Simulation summary

With PBEsol, we obtain for ordered Mg$_{0.5}$Zn$_{0.5}$O (Cmmm) (ε$_{biax}$ = +1.5% in the (001) plane, all other strains zero) an energy relative to the unstrained cell of 3.669 meV/atom and a mean in-plane stress, positive in tension of 3.384 GPa.
With r2SCAN+D3(BJ), we obtain for Ba2LaNbO6 (C2/m) (+2% uniaxial strain along [010]) an energy relative to the unstrained cell of 2.819 meV/atom and a uniaxial stress, positive in tension of 2.806 GPa.
With r²SCAN, we obtain for ordered Si$_{0.5}$Ge$_{0.5}$ (R$\bar{3}$m) (ε$_{biax}$ = +1.5% in the (0001) plane) an energy relative to the unstrained cell of 5.855 meV/atom and a mean in-plane stress, positive in tension of 2.966 GPa.
With PET-OMat-S (machine-learned potential), we obtain for rhombohedral aluminum carbide (R$\bar{3}$m) (uniaxially strained by -1.5% along [1$\bar{1}$00]) an energy relative to the unstrained cell of 2.270 meV/atom and a uniaxial stress, positive in tension of -4.141 GPa.
Calculations on Ga2AlBP4 (R3m) (-2.25% biaxial strain in the (11-20) plane, other dimensions held) with PET-OMat-S (machine-learned potential) yield an energy relative to the unstrained cell of 14.08 meV/atom and a mean in-plane stress, positive in tension of -5.651 GPa.
Calculations on In$_2$Al$_3$PAs$_4$ (I$\bar{4}$m2) ([001]–[100] shear strain: +3.6%) with LDA yield an energy relative to the unstrained cell of 4.542 meV/atom and a shear stress of 1.700 GPa.
Calculations on cubic gallium nitride (ε$_{biax}$ = -3% in the (110) plane) with PBEsol+D3(BJ) yield an energy relative to the unstrained cell of 28.12 meV/atom and a mean in-plane stress, positive in tension of -12.60 GPa.
With HSEsol, we obtain for the La-Pt-Sn compound LaPtSn (P$\bar{6}$m2) (ε$_{biax}$ = -3.6% in the (11$\bar{2}$0) plane) (remark: doubtful) an energy relative to the unstrained cell of 22.50 meV/atom.
With PET-OMAD-S (machine-learned potential), we obtain for the Ba-Pt-In-Sn compound BaPtInSn$_2$ (Imm2) (ε$_{biax}$ = +1.6% in the (001) plane) an energy relative to the unstrained cell of 2.930 meV/atom and a mean in-plane stress, positive in tension of 1.128 GPa.
With MACE-MPA-0 (machine-learned potential), we obtain for CsAuZnSe2 (Cmme) (+1.12% shear strain between [001] and [100]) an energy relative to the unstrained cell of 0.129 meV/atom and a shear stress of 0.117 GPa.
With PBEsol, we obtain for wurtzite-derived zinc silicon nitride (ε$_{biax}$ = +1% in the (001) plane) an energy relative to the unstrained cell of 2.883 meV/atom and a mean in-plane stress, positive in tension of 4.434 GPa.
Calculations on CuAu-ordered copper aluminum diselenide (uniaxially strained by -0.8% along [110]) with PET-MAD-S 1.6+D3(BJ) (machine-learned potential) yield an energy relative to the unstrained cell of 0.195 meV/atom and a uniaxial stress, positive in tension of -0.355 GPa.
Calculations on ScAl$_2$CNO (R$\bar{3}$m) (uniaxially strained by +1.5% along [11$\bar{2}$0]) with r²SCAN yield an energy relative to the unstrained cell of 2.595 meV/atom and a uniaxial stress, positive in tension of 4.950 GPa.
Calculations on Sn$_2$Ge$_2$SSe$_3$ (R3m) (uniaxially strained by -1.5% along [11$\bar{2}$0]) with MACE-MPA-0 (machine-learned potential) yield an energy relative to the unstrained cell of 0.485 meV/atom and a uniaxial stress, positive in tension of -0.429 GPa.
Calculations on BiSbSeTe$_2$ (P2/m) (uniaxially strained by +1.5% along [010]) with r2SCAN+D3(BJ) yield an energy relative to the unstrained cell of 1.337 meV/atom and a uniaxial stress, positive in tension of 0.892 GPa.
Calculations on ordered Ge$_{0.75}$Si$_{0.25}$ (P$\bar{4}$m2) (under uniaxial strain of +3% in the [001] direction, other dimensions fixed) with PET-OMAD-S (machine-learned potential) yield an energy relative to the unstrained cell of 6.506 meV/atom and a uniaxial stress, positive in tension of 3.164 GPa.